DFT results

## SiBr4 (space group P21/c, No. 14), under biaxial strain of +1.5% in the (100) plane
LDA results
calculated energy band gap: 3.79 eV

## wurtzite SiGe (space group P63mc)
PBEsol results
calculated minimum direct band gap: 0.388 eV

## Hf3BC2 (space group I4/mmm, No. 139), 8 GPa
rSCAN results
D(E) averaged from about 0.2 eV below to about 0.2 eV above EF: 0.248 states/eV per atom

## ordered Mg0.5Cd0.5SnO3 (space group R3, No. 146), under biaxial strain of +1.5% in the (10-10) plane
PBEsol results
c: 14.64 Å
density ρ: 6.318 g/cm³
average nearest-neighbor distance: 2.077 Å
minimum first-shell distance around Sn: 2.051 Å
longest Sn–neighbour distance in the first coordination sphere: 2.147 Å
strain perpendicular to the (10-10) plane: -1.159 %

## ordered Sn0.1Si0.4Ge0.5 (space group Imm2, No. 44)
PET-OMat-S (machine-learned potential) results
formation energy per atom: 0.05 eV/atom

## Ru
PBE results
D(E) averaged from about 0.2 eV below to about 0.2 eV above EF: 0.812 states/eV per atom
avg. Fermi velocity vF: 6.698 10⁵ m/s

## Mn2Al2PbSi (space group P4mm, No. 99)
LDA results
D(E) averaged from about 0.2 eV below to about 0.2 eV above EF: 0.799 states/eV per atom
spin polarization near EF: -60.13 %
largest on-site spin moment: 1.389 μ_B

## stephanite (Ag5SbS4)
PBEsol results
remark: doubtful
direction-averaged hole mass mh (harmonic mean): 1.653 m_0

## ordered Na0.8Li0.2Br (space group I4/mmm, No. 139), -0.5% strain applied along the [001] axis
PBE results
a-axis length: 4.223 Å
c: 29.42 Å
density ρ: 3.155 g/cm³
average nearest-neighbor distance: 2.891 Å
minimum first-shell distance around Li: 2.785 Å
longest Li–neighbour distance in the first coordination sphere: 2.986 Å

## HfZr2O6 (space group P-3m1), at 8 GPa
GW (G0W0 from PBE) results
calculated minimum direct band gap: 5.188 eV

## SnSrTi2O6 (space group Fm-3m, No. 225)
PBEsol results
atomic volume: 11.9 Å³/atom

## CsW2N6 (space group Fd-3m, No. 227)
PBEsol results
atomic volume: 16.8 Å³/atom